First-principles data

With rev-vdW-DF2//r2SCAN+rVV10, we obtain for ZrCl4 on anatase TiO2(101) fluorinated to 5.2 nm⁻² terminal F plus 5.2 nm⁻² bridging F (coverage 0.86 per nm², intact) (remark: not checked against measurements) an adsorption energy (negative if bound) of -0.38 eV.

With ωB97M-V//r2SCAN+rVV10, we obtain for MeNH2 adsorbed on Si(100)-(2×1), with one H on each dimer atom (coverage 0.85 per nm², intact) (remark: not checked against measurements) an adsorption energy (negative if bound) of -0.34 eV.

Calculations on ZnEt2 adsorbed on bare α-Al2O3(0001) (coverage 0.73 per nm², intact) with RPBE-D3//r2SCAN+rVV10 (remark: not checked against measurements; at best metastable, as a reacted form is lower in r2SCAN+rVV10) yield an adsorption energy (negative if bound) of -1.83 eV.

With r2SCAN+rVV10, we obtain for Hf(NMe2)4 on the clean Ti(0001) surface (coverage 0.84 per nm², intact) (remark: this method missed its lab check; may include a change of the slab's magnetic state; the slab's magnetism is unchecked; the slab's magnetism is probably much exaggerated; at best metastable, as a reacted form is lower in r2SCAN+rVV10) an adsorption energy (negative if bound) of -3.14 eV.

Calculations on hexafluorobutadiene adsorbed on a free monolayer of MoS2 (coverage 0.72 per nm², intact) with ωB97M-V//r2SCAN+rVV10 (remark: not checked against measurements) yield an adsorption energy (negative if bound) of -0.47 eV.

With RPBE//rev-vdW-DF2, we obtain for SiH3Cl/Ir(111) (remark: the same calculation in rev-vdW-DF2 missed its lab check; some starts fell apart, so it may be short-lived) an adsorption energy (negative if bound) of 0.32 eV and a formation energy (against SiH4(g), HCl(g) and H2(g)) of -0.36 eV.

With ωB97M-V//r2SCAN+rVV10, we obtain for acetic acid adsorbed on hydroxylated monoclinic ZrO2(-111), with 4.5 bridging OH per nm² (coverage 0.75 per nm², intact) (remark: not checked against measurements; at best metastable, as a reacted form is lower in r2SCAN+rVV10; a bond of the surface opens) an adsorption energy (negative if bound) of -1.49 eV.

Calculations on Si(nPr)Cl3 adsorbed on bare monoclinic WO3(001) (coverage 0.92 per nm², intact) with r2SCAN+rVV10 (remark: not checked against measurements; at best metastable, as a reacted form is lower in r2SCAN+rVV10) yield an adsorption energy (negative if bound) of -0.86 eV.